We ran optB86b-vdW on Bi<sub>2</sub>PtSe (space group R-3m) and found that its density of states N(E) averaged over approximately E<sub>F</sub> ± 0.2 eV is 0.511 states/eV per atom and its average electron speed at the Fermi level is 9.024 10⁵ m/s. We ran r2SCAN on a (100)-oriented film of Cu<sub>3</sub>Pd (about 7 Å thick, with Li for the outermost Cu) and found that its density of states N(E) averaged over approximately E<sub>F</sub> ± 0.2 eV is 0.369 states/eV per atom. We ran PBEsol on the (11-20) face of Hg<sub>2</sub>Ca (space group P6/mmm) (12.2 Å film) (remark: doubtful) and found that its density of states N(E) averaged over approximately E<sub>F</sub> ± 0.2 eV is 0.644 states/eV per atom. We ran HISS on Al<sub>3</sub>Cu<sub>2</sub>NiZr<sub>3</sub> (space group P-62m) and found that its density of states N(E) averaged over approximately E<sub>F</sub> ± 0.2 eV is 0.304 states/eV per atom. We ran HSE06 on the (100) face of SnNi<sub>2</sub>Sb (space group Pmmn) (11.9 Å film) and found that its density of states N(E) averaged over approximately E<sub>F</sub> ± 0.2 eV is 0.410 states/eV per atom. When the (100) face of In<sub>2</sub>CuAu<sub>6</sub> (space group P4<sub>2</sub>/mnm) (8.8 Å film) is calculated with PBEsol, the density of states N(E) averaged over approximately E<sub>F</sub> ± 0.2 eV is 0.381 states/eV per atom. We ran PBEsol+SOC on Fe<sub>3</sub>As (space group P6<sub>3</sub>/mmc) and found that its density of states N(E) averaged over approximately E<sub>F</sub> ± 0.2 eV is 0.985 states/eV per atom, its maximum site-projected spin moment is 1.980 μ_B and its magnitude of the largest atomic orbital magnetic moment is 0.046 μ_B. We ran LDA+SOC on the (111) face of NiCo<sub>3</sub> (space group Pm-3m) (6.0 Å film) (remark: doubtful) and found that its density of states N(E) averaged over approximately E<sub>F</sub> ± 0.2 eV is 1.348 states/eV per atom. When a (110)-oriented film of ZnBa<sub>2</sub> (about 12 Å thick) is calculated with r2SCAN, the density of states N(E) averaged over approximately E<sub>F</sub> ± 0.2 eV is 0.964 states/eV per atom. When the (110) face of body-centered tetragonal Ga (6.0 Å film) is calculated with MVS (remark: doubtful), the density of states N(E) averaged over approximately E<sub>F</sub> ± 0.2 eV is 0.431 states/eV per atom. We ran PBEsol on the (100) face of Pt<sub>2</sub>MgSi<sub>2</sub> (space group C2/m) (9.9 Å film) and found that its density of states N(E) averaged over approximately E<sub>F</sub> ± 0.2 eV is 0.271 states/eV per atom. We ran r2SCAN on the (100) face of Nb<sub>3</sub>Ge<sub>2</sub> (space group P4/mbm) (10.2 Å film) and found that its density of states N(E) averaged over approximately E<sub>F</sub> ± 0.2 eV is 0.591 states/eV per atom. We ran r2SCAN on ScRh2Si (space group I4/mmm) and found that its density of states N(E) averaged over approximately E<sub>F</sub> ± 0.2 eV is 0.275 states/eV per atom and its average electron speed at the Fermi level is 6.679 10⁵ m/s. We ran HSE06 on the (11-20) surface of Sc4GaC2Bi (space group P-6m2) (8.4 Å film) and found that its density of states N(E) averaged over approximately E<sub>F</sub> ± 0.2 eV is 0.208 states/eV per atom. We ran vdW-DF3-opt1 on AlZn<sub>2</sub>Cu (space group Pmmn) and found that its density of states N(E) averaged over approximately E<sub>F</sub> ± 0.2 eV is 0.221 states/eV per atom. When ZrVTe4 (space group P2/m) is calculated with rVV10 (remark: doubtful), the density of states N(E) averaged over approximately E<sub>F</sub> ± 0.2 eV is 0.590 states/eV per atom. When the (010) face of Sn<sub>2</sub>La<sub>5</sub>Ge (space group Pbam) (12.7 Å film) is calculated with vdW-DF2, the density of states N(E) averaged over approximately E<sub>F</sub> ± 0.2 eV is 1.003 states/eV per atom. We ran HSE06 on the (001) surface of Ti2ZnO (space group Cmcm) (6.2 Å film) and found that its density of states N(E) averaged over approximately E<sub>F</sub> ± 0.2 eV is 0.428 states/eV per atom. We ran PBEsol+SOC on NiCoRu<sub>2</sub> (space group P-6m2) and found that its density of states N(E) averaged over approximately E<sub>F</sub> ± 0.2 eV is 1.101 states/eV per atom, its maximum site-projected spin moment is 0.942 μ_B and its magnitude of the largest atomic orbital magnetic moment is 0.033 μ_B. When the (010) face of Nb<sub>3</sub>Ag<sub>2</sub>Se<sub>6</sub>Te (space group Amm2) (10.2 Å film) is calculated with r2SCAN (remark: doubtful), the density of states N(E) averaged over approximately E<sub>F</sub> ± 0.2 eV is 0.286 states/eV per atom. We ran PBEsol on a (110)-oriented film of YCaS<sub>2</sub> (about 11 Å thick ({100} on the underlying cubic axes), with Ba for the outermost Ca) and found that its density of states N(E) averaged over approximately E<sub>F</sub> ± 0.2 eV is 0.564 states/eV per atom. We ran HSE06 on Pd3AsSe (space group C2/m) and found that its density of states N(E) averaged over approximately E<sub>F</sub> ± 0.2 eV is 0.433 states/eV per atom. When the (110) face of AgAu<sub>4</sub> (space group C2/m) (6.9 Å film) is calculated with HSE06, the density of states N(E) averaged over approximately E<sub>F</sub> ± 0.2 eV is 0.237 states/eV per atom. We ran r2SCAN+rVV10 on the (10-10) surface of HfNiAuAl (space group P-3m1) (11.0 Å film) and found that its density of states N(E) averaged over approximately E<sub>F</sub> ± 0.2 eV is 0.579 states/eV per atom. We ran LDA on the (101) face of Al<sub>5</sub>Cu (space group P4/mmm) (13.6 Å film) (remark: doubtful) and found that its density of states N(E) averaged over approximately E<sub>F</sub> ± 0.2 eV is 0.333 states/eV per atom. We ran PBEsol on Al<sub>4</sub>PtCo<sub>2</sub>Ru (space group R-3m) and found that its density of states N(E) averaged over approximately E<sub>F</sub> ± 0.2 eV is 0.459 states/eV per atom, its isotropic shear modulus μ (Hill approximation) is 95.61 GPa, its Young's modulus (Voigt–Reuss–Hill average) is 247.8 GPa, its single-crystal elastic constant C11 is 347.1 GPa, its single-crystal elastic constant C12 is 141.4 GPa and its single-crystal elastic constant C13 is 119.5 GPa. When NiIr<sub>4</sub>W<sub>5</sub> (space group P4/mmm) is calculated with HSE06, the density of states N(E) averaged over approximately E<sub>F</sub> ± 0.2 eV is 0.384 states/eV per atom. When ThPtIn (space group P-62m) is calculated with N12, the density of states N(E) averaged over approximately E<sub>F</sub> ± 0.2 eV is 0.445 states/eV per atom. We ran PBEsol on the (100) face of CoCu<sub>2</sub>Sr<sub>2</sub>O<sub>2</sub>S<sub>2</sub> (space group I4/mmm) (5.7 Å film) and found that its density of states N(E) averaged over approximately E<sub>F</sub> ± 0.2 eV is 0.330 states/eV per atom, its spin polarisation near the Fermi level is -49.91 % and its maximum site-projected spin moment is 1.929 μ_B. When Mo<sub>3</sub>W<sub>2</sub>Nb<sub>2</sub> (space group C2/m) is calculated with HSE03+SOC, the density of states N(E) averaged over approximately E<sub>F</sub> ± 0.2 eV is 0.416 states/eV per atom. When the (100) face of SnInZn<sub>2</sub>Ba (space group P4/nmm) (7.0 Å film) is calculated with vdW-DF-C09, the density of states N(E) averaged over approximately E<sub>F</sub> ± 0.2 eV is 0.454 states/eV per atom. When a sheet of TiTe2 (space group R-3m) (4 layers) is calculated with HSE06+D3(BJ), the density of states N(E) averaged over approximately E<sub>F</sub> ± 0.2 eV is 0.292 states/eV per atom.